Calculated properties

OH-terminated amorphous HfO2 (6.7 OH nm⁻²), surface Hf atom (bonded to 6 O, and to Cl of the adsorbate; 3.1 Å below the adsorbate-free surface's top heavy atom) beside intact adsorbed GeCl4, coverage 0.84 per nm² | r2SCAN ΔSCF on r2SCAN+rVV10 geometries (remark: its lab check passed, but had no case like this; one small patch, and a learned potential made the glass; at best metastable, as a reacted form is lower; less sure for a transition metal in a compound) | ΔE_B(Hf 4f7/2) relative to the substrate line 0.56 eV | initial-state part of BE(Hf 4f7/2) − BE(substrate Hf 4f7/2) 0.52 eV | final-state (screening) contribution to the Hf 4f7/2 binding energy shift from the substrate line 0.04 eV